rutile tin dioxide in P4₂/mnm, #136, Ga-on-Sn substitution (GaSn), charge 0, spin 1/2, about C2v symmetry by HSE06 → total spin population on the Ga atoms -0.01 electrons, total spin population on the O atoms 1.02 electrons, total spin population on the Sn atoms -0.02 electrons
CH₃CH(ads) → CH₃(ads) + CH(ads) on NiSi₂(111) with Si termination by r2SCAN+rVV10//rev-vdW-DF2 (remark: the same calculation in rev-vdW-DF2 missed its lab check) → activation energy from the adsorbed reactant 2.21 eV
wurtzite-phase Al₀.₆₇Sc₀.₃₃N(0001) capacitor with SrO-terminated SrNbO₃(001) top and bottom electrodes shorted together, 8 cation planes thick, ordered alloy with zigzag chains of the rarer cation, cubic perovskite SrNbO3 strained to fit the film, abrupt single-domain model by RPBE on r2SCAN+rVV10 geometries (remark: not checked against measurements; an electrode reconstructed; carriers spilled into the film in r2SCAN+rVV10, so barriers and fields reflect a pinned band edge, not the interface) → out-of-plane electric field Ez inside the film (negative if antiparallel to P) -12.7 MV/cm
OH-terminated amorphous Ta₂O₅ (4.7 OH nm⁻²), tricarbonyl(trimethylenemethane)ruthenium adsorbed on a full inhibitor layer of aniline (bound by aniline + OH* → C6H6N* + H2O; 3.9 per nm²), less one molecule per cell,, 1.27 nm² cell by r2SCAN+rVV10 (remark: not checked against measurements; one patch of a glass that a learned potential made; the slab has a lower form) → molecular adsorption energy (negative if bound) -0.63 eV
a-In–Ga–Zn–O with cation ratio In:Ga:Zn = 4:2:3, Ga atom (bonded to 4 O; 3.75 Å from the defect) at an O vacancy holding one H (charge -1; as H on metal; the missing O was bonded to 2 In and 2 Zn; nearest metals In at 2.1 Å, Zn at 2.2 Å, Zn at 2.3 Å, In at 2.4 Å and In at 2.8 Å) by HSE06 on r2SCAN geometries (remark: such values missed their lab check; a learned potential made the glass; it may ionize in a larger cell; metals trap two of the electrons, and in HSE06 such forms are almost never as stable as charge +1) → ⁷¹Ga quadrupolar coupling constant C_Q -19.7 MHz
a-InGaZnO (In:Ga:Zn = 1:1:2) with one O atom replaced by N, at an O site originally bonded to Zn at 1.92 Å, Zn at 1.95 Å, In at 2.11 Å by DD-PBE0 (remark: a learned potential made the glass; not checked against measurements, and a related check on crystals missed; a single hole may be bound too weakly; one site in one model) → (0/−1) charge transition level below the CBM 1.14 eV, (0/−1) charge transition level above the VBM 2.33 eV
amorphous HfO2 between Ti3AlC(001) electrodes, O atom (bonded to 1 Al at 1.85 Å and 2 Hf at 2.03 to 2.73 Å; 2.0 Å into the amorphous HfO2 from the electrode's outer plane) in a stack by r2SCAN ΔSCF (remark: atoms' shifts narrowly missed their lab check; one small model of the interface; the stack's own moments are left out; the shift's zero is unsure by a few tenths of an eV) → O 1s core-electron binding energy shift (ΔCEBE), zeroed at the mean for amorphous HfO₂ lying 3 to 5.5 Å from the metal -1.21 eV
single gas-phase pair of neutral Pd and Hf atoms, lowest electronic state found, head-on collision, by centre-of-mass energy by scalar-relativistic MP2 (remark: not checked against measurements; lacks spin-orbit coupling, which matters here; less sure, as one determinant describes the pair poorly) → r_min(E = 100 eV) 1.158 Å
polar orthorhombic ZrO₂ (space group 29) with cation-site Fe at 6.25% and compensating O vacancies on 1.56% of the O sublattice, stress-free, one quasi-random Zr30Fe2O63 cell, uniform polarization reversal through the tetragonal structure by HSE06 on r2SCAN+rVV10 geometries → theoretical electronic band gap (at the transition state) 4.00 eV
β-Ga2O3 in C2/m, vacancy of O, charge +1, spin 1/2, on the O site with 3 Ga at a mean 1.91 Å, about Cs symmetry, nucleus: O with 3 Ga at 1.84 to 1.95 Å, 1.84 Å from the atom with the most spin, mean of 2 alike by DD-PBE0 on HSE06 geometries (remark: this charge is never the stable one) → ¹⁷O isotropic hyperfine coupling constant -46.6 MHz, anisotropic ¹⁷O hyperfine coupling constant b (A∥ = a + 2b) -9.91 MHz, ¹⁷O quadrupole coupling constant 6.70 MHz, site spin magnetisation (Voronoi-cell integration) 0.060 electrons
aqueous-phase Ge-H cleavage reaction between HF and the GeH₂(SiH₃)-H cluster representing SiGe, 3 further explicit waters, etchant at 1 mol/L, direct path with no adduct by r2SCAN-D4/SMD//B3LYP-D4 (remark: this method missed its lab check; the change with temperature is unreliable; ωB97M-V's barriers for Ge and SiGe are far above those from measured etch rates) → decadic logarithm of the Eyring–Polanyi rate per bond in s⁻¹ at 80 °C with etchant at 1 mol dm⁻³ -7.7
polar orthorhombic HfO₂ (space group 29) with cation-site Al at 6.25% and compensating O vacancies on 1.56% of the O sublattice, clamped to the polar phase's (111) plane at 0% biaxial strain, in its own lowest orientation, one quasi-random Hf30Al2O63 cell by r2SCAN+rVV10 (remark: not checked against measurements) → theoretical electronic band gap (counting any defect levels) 4.26 eV
wurtzite GaN alloyed with Y at 8.33% of the cation sites, (0001) film at -1% biaxial strain, one quasi-random Ga44Y4N48 cell, uniform polarization reversal through the layered hexagonal structure by PBEsol (remark: the same calculation in r2SCAN+rVV10 missed its lab check; real films switch at far lower fields) → homogeneous-switching coercive field from the path's steepest slope, forward 42.6 MV/cm, theoretical intrinsic coercivity from the steepest slope of the polarization-reversal path, backward 42.6 MV/cm
*NH₃ → *NH₂ + *H on (CH₃)₃CN*-precovered Mo(110), 2.9 (CH₃)₃CN* nm⁻², 1.75 nm² cell by r2SCAN+rVV10//rev-vdW-DF2 (remark: the same calculation in rev-vdW-DF2 missed its lab check on clean surfaces' barriers; any barrier to entering the layer is left out) → transition-state energy referenced to the vapor-phase reactant -0.18 eV
CH₂C(O)CHC(CH)O adsorbed on the Ru(101̄1) surface by rev-vdW-DF2 (remark: this method missed its lab check) → E_f [CH₄(g)/H₂O(g)/H₂(g) reference] 4.04 eV
the aqueous cleavage of the Ge-Ge bond of GeH2(OH)-GeH3 (a cluster model of germanium) by HF, 3 further explicit waters, etchant at 1 mol/L, associative path by ωB97M-V/SMD//B3LYP-D4 (remark: this method missed its lab check; the change with temperature is unreliable; ωB97M-V's barriers for Ge and SiGe are far above those from measured etch rates) → largest free energy barrier at 80 °C measured from the reactants or any preceding minimum 150.0 kJ/mol, decadic logarithm of the Eyring–Polanyi rate per bond in s⁻¹ at 80 °C with etchant at 1 mol dm⁻³ -9.3
electron-induced heterolysis GaO(OH) → GaO⁺ + OH⁻ in the gas phase by CCSD(T)//ωB97X-D3(BJ) (remark: not checked against measurements) → thermodynamic threshold (T = 0 K) 12.11 eV
bare W(110), reaction Mo(CO)6 → Mo(CO)5* + CO* at a full inhibitor layer of butylphosphonic acid (bound by BuPO3H2 → PC4H10O3* + ½ H2; 5.4 per nm²), less one molecule per cell,, 1.48 nm² cell by r2SCAN+rVV10 (remark: not checked against measurements; a higher saddle may lie on the way; from a constrained structure, not a true saddle; the inhibitors move aside, over an unknown barrier; the reference layer relaxed to a lower form) → transition-state energy referenced to the reactants at infinite separation 1.77 eV, activation barrier relative to the adsorbed state 2.31 eV, transition-state destabilization by the inhibitor (positive if raised), inhibited minus uninhibited surface at their respective best sites 7.38 eV
tantalum nitride in P6̄m2, #187, Ta lattice sites left vacant at random, 5.9 per 100 lattice sites, or 12% of the Ta sites by PBEsol → atomic RMSD from ideal lattice sites 0.11 Å, largest principal strain against the perfect crystal at equal volume (in any cell, uncertain by up to 2 points) 1.8 %
In3AlAs4 in P-43m, interstitial B, an ordered alloy, with the pure elements as reservoirs by r2SCAN+rVV10 with HSE06 band edges (remark: a lower state may be missing; not checked against measurements) → E_form (EF at midgap) 3.24 eV, thermodynamically stable charge state at EF = E_VBM + Eg/2 1 e
gaseous TiHF2⁺, singlet, cation of: difluorohydridotitanium by ωB97X-D3(BJ) → harmonic frequency 1 of 6 (lowest to highest) 203 cm-1, harmonic frequency 2 of 6 (lowest to highest) 377 cm-1, harmonic frequency 3 of 6 (lowest to highest) 567 cm-1, harmonic frequency 4 of 6 (lowest to highest) 864 cm-1, harmonic frequency 5 of 6 (lowest to highest) 908 cm-1, harmonic frequency 6 of 6 (lowest to highest) 1963 cm-1
ordinary Ga–O bond in the vicinity of the interface of amorphous HfO₂ on amorphous InGa₃Zn₂O₈, 1.6 Å into the amorphous InGa3Zn2O8 from interface 2, total charge 0, reaction: among the atoms of Ga-O + H2, a step that breaks Ga-O, In-O, In-O, Hf-O, Hf-H and H-H and forms In-H, O-Hf and O-H by RPBE (remark: one path at one site in one model; a more direct path may be much lower; not checked against measurements) → transition-state energy relative to the isolated neutral site and gas-phase H₂ 2.69 eV
Σ3 [11̄0] symmetric tilt GB with (112) boundary plane in fcc Cu by PBEsol (remark: not checked against measurements) → work of separation per unit area 3.10 J m-2
non-crystalline InGaZnO₄, Zn atom (bonded to 4 O; 3.58 Å from the defect) at an O vacancy holding one H (charge -1; as H on metal; the missing O was bonded to 2 Ga and 1 Zn; nearest metals Ga at 1.6 Å, Zn at 1.6 Å, Ga at 1.9 Å, Zn at 3.6 Å and Ga at 3.8 Å) by LAK on r2SCAN geometries (remark: such values missed their lab check; a learned potential made the glass; metals trap two of the electrons, and in HSE06 such forms are almost never as stable as charge +1; includes a lasting rearrangement of the glass) → zinc-67 quadrupolar coupling C_Q 27.7 MHz